{"compound": "Bi4I", "space_group": "C2/m", "system": "r2SCAN structure, axes b < c < a", "method": "HSE06 + Boltzmann transport with a constant mean free path", "remark": "the same calculation in r2SCAN missed its lab check; without dispersion, so weakly bound layers or chains may lie too far apart; the mean Hall coefficient's sign depends on the scattering that is assumed; so anisotropic that a polycrystal's value can lie far from the mean", "ordinary weak-field Hall coefficient at 295 K (negative if electron-like) (averaged over directions) [×10⁻¹⁰ m³/C]": 21.1}
{"compound": "ZrRuSi", "space_group": "P-62m", "system": "geometry optimized at the r²SCAN level", "method": "HSE06 + Boltzmann transport with a constant relaxation time", "remark": "the same calculation in r2SCAN missed its lab check on Hall coefficients for a constant mean free path; so anisotropic that a polycrystal's value can lie far from the mean", "ordinary weak-field Hall coefficient at 295 K (negative if electron-like) (field along a) [×10⁻¹⁰ m³/C]": -1.40, "ordinary weak-field Hall coefficient at 295 K (negative if electron-like) (field along c) [×10⁻¹⁰ m³/C]": -7.29, "ordinary weak-field Hall coefficient at 295 K (negative if electron-like) (averaged over directions) [×10⁻¹⁰ m³/C]": -3.37}
{"compound": "Au4Al", "space_group": "P2_13", "system": "geometry optimized at the r²SCAN level", "method": "r2SCAN + Boltzmann transport with a constant relaxation time", "remark": "this method missed its lab check on Hall coefficients for a constant mean free path; the mean Hall coefficient's sign depends on the scattering that is assumed", "ordinary weak-field Hall coefficient at 295 K (negative if electron-like) [×10⁻¹⁰ m³/C]": -3.06}
{"compound": "B2 ruthenium aluminide", "space_group": "Pm-3m", "system": "geometry optimized at the r²SCAN level", "method": "PBEsol + Boltzmann transport with a constant mean free path", "remark": "the same calculation in r2SCAN missed its lab check", "ordinary weak-field Hall coefficient at 295 K (negative if electron-like) [×10⁻¹⁰ m³/C]": 1.39}
{"compound": "YRh3C", "space_group": "Pm-3m", "system": "r2SCAN structure", "method": "PBEsol + Boltzmann transport with a constant relaxation time", "remark": "the same calculation in r2SCAN missed its lab check on Hall coefficients for a constant mean free path; the mean Hall coefficient's sign depends on the scattering that is assumed", "ordinary weak-field Hall coefficient at 295 K (negative if electron-like) [×10⁻¹⁰ m³/C]": 43.4}
{"compound": "NiAs-type platinum monobismuthide", "space_group": "P6_3/mmc", "system": "geometry optimized at the r²SCAN level", "method": "HSE06 + Boltzmann transport with a constant mean free path", "remark": "the same calculation in r2SCAN missed its lab check", "ordinary weak-field Hall coefficient at 295 K (negative if electron-like) (field along a) [×10⁻¹⁰ m³/C]": -1.22, "ordinary weak-field Hall coefficient at 295 K (negative if electron-like) (field along c) [×10⁻¹⁰ m³/C]": -1.39, "ordinary weak-field Hall coefficient at 295 K (negative if electron-like) (averaged over directions) [×10⁻¹⁰ m³/C]": -1.28}
{"compound": "Y3AlC", "space_group": "Pm-3m", "system": "geometry optimized at the r²SCAN level", "method": "LAK + Boltzmann transport with a constant relaxation time", "remark": "the same calculation in r2SCAN missed its lab check on Hall coefficients for a constant mean free path; its Fermi surface is small, so slight doping could change this greatly", "ordinary weak-field Hall coefficient at 295 K (negative if electron-like) [×10⁻¹⁰ m³/C]": -189}
{"compound": "HfNiP", "space_group": "Pnma", "system": "relaxed using the r2SCAN functional, b the shortest axis and c the longest", "method": "PBEsol + Boltzmann transport with a constant mean free path", "remark": "the same calculation in r2SCAN missed its lab check; a component's sign depends on the scattering that is assumed", "ordinary weak-field Hall coefficient at 295 K (negative if electron-like) (field along a) [×10⁻¹⁰ m³/C]": 1.61, "ordinary weak-field Hall coefficient at 295 K (negative if electron-like) (field along b) [×10⁻¹⁰ m³/C]": 0.040, "ordinary weak-field Hall coefficient at 295 K (negative if electron-like) (field along c) [×10⁻¹⁰ m³/C]": 2.03, "ordinary weak-field Hall coefficient at 295 K (negative if electron-like) (averaged over directions) [×10⁻¹⁰ m³/C]": 1.23}